Computed values

Calculations on rock salt Zn0.67Mg0.33O with Al on 4.17% of the cation sites and compensating vacancies on 2.08% of the cation sites (stress-free, one quasi-random Zn29Mg16Al2O48 cell) with r2SCAN+rVV10 (remark: not checked against measurements) yield a lattice constant a of 4.223 Å. Calculations on a Ga atom (bonded to 4 O; 3.96 Å from the defect) at an O vacancy (charge +2; the missing O was bonded to 3 Ga; nearest metals Ga at 1.7 Å, Ga at 2.1 Å, Ga at 2.8 Å, Ga at 3.1 Å and Ga at 3.6 Å) in amorphous Ga2O3 with LAK on r2SCAN geometries (remark: such values missed their lab check; a learned potential made the glass; includes a lasting rearrangement of the glass) yield a quadrupole coupling C_Q of ⁷¹Ga of 15.6 MHz. Calculations on Si on Hf's site next to W on Hf's site in HfZrO4 in Pc (polar orthorhombic phase, Hf and Zr in alternate (001) planes, charge +2, C1 symmetry, local vibrational mode: the 3rd highest of 3 found about its light atoms) with RPBE at r2SCAN's lattice (remark: its lab check passed, but had no case like this; may lie within the host's longitudinal optical band) yield a harmonic wavenumber (96-site cell, one k-point) of 806 cm-1. Calculations on antipolar orthorhombic Pbca ZrO2 with cation fractions of 6.25% lanthanum and 6.25% vanadium (stress-free, one quasi-random Zr28La2V2O64 cell) with r²SCAN (remark: not checked against measurements) yield a shortest edge of the pseudocubic cell of 5.074 Å, a middle edge of the pseudocubic cell of 5.128 Å and a longest edge of the pseudocubic cell of 5.294 Å. With r²SCAN, we obtain for an O atom (bonded to 1 In, 1 Ga and 2 Zn; 3.08 Å from the defect) at an O vacancy with one H 2.9 Å away (charge -1; as H on metal; the missing O was bonded to 2 In, 1 Ga and 1 Zn; the metals nearest to the vacant site are Ga at 1.6 Å, In at 1.9 Å, Zn at 2.3 Å, In at 2.3 Å and Zn at 3.0 Å) in amorphous phase of In-Ga-Zn-O with 2:1:1 cation stoichiometry (remark: not checked against measurements; a learned potential made the glass; it may ionize in a larger cell; metals trap two of the electrons, and in HSE06 such forms are almost never as stable as charge +1; without the cell's charged background, about 0.2 eV higher per unit of positive charge; with the core hole its sign may differ) an initial-state O 1s binding-energy shift (relative to its element's mean in the defect-free film) of -0.22 eV and an initial-state O 1s binding-energy shift (relative to the same atom without the defect) of -0.02 eV. With PBEsol, we obtain for the band of the O-H stretch of OH bonded to two Al (2 modes per cell) at the reacting site after the step O-H* + O-SiMe2(NMe2)* → (O)2SiMe2* + HNMe2 (earlier: SiMe2(NMe2)2 binds at O-H and loses NMe2 as HNMe2) on hydroxylated α-Al2O3(0001) slab bearing 15.3 bridging OH per square nanometer of surface (1.4 nm² cell) (remark: not checked against measurements; the product may have lower forms; rough, from few k-points) an infrared intensity (per cell, summed over both in-plane directions) of 7.9 km/mol. With harmonic transition-state theory on optB88-vdW//rev-vdW-DF2, we obtain for the breakup of surface-bound Ir(CH2CHCH2)(CO)3 into adsorbed Ir(CH2CHCH2)(CO)2 and CO fragments on the (211) face of iridium already carrying 2.2 CH2CHCH2 per square nanometer (1.82 nm² cell) (remark: the same calculation in rev-vdW-DF2 missed its lab check on clean surfaces' barriers; it may split as it lands; may be too fast, as any rise to the separated fragments isn't counted) a log10 of the forward rate constant in s⁻¹ (200 °C) of 8.4, a log10 of the forward rate constant in s⁻¹ (300 °C) of 8.9 and a log10 of the forward rate constant in s⁻¹ (400 °C) of 9.3. With PBEsol, we obtain for the band of the symmetric N-C stretch of CH3 bonded to N (the lower in wavenumber of 2 such; one mode per cell) at the reacting site after the step Hf(NMe2)4 → Hf(NMe2)3* + NMe2* on bare (10-10) surface of AlN (0.9 nm² cell) (remark: not checked against measurements; the product may have lower forms; rough, from few k-points) an infrared intensity (per cell, summed over both in-plane directions) of 18 km/mol.